Compound & Space group & Case & Method & Cell volume per atom [Å^3/atom] \\
\hline
AgCuPS$_4$ & I$\bar{4}$, #82 & -1.5% biaxial strain in the (001) plane & GGA-PBEsol & 20.7 \\
FeRhPd2 & P4/mmm & spins parallel & SCAN+rVV10 & 13.8 \\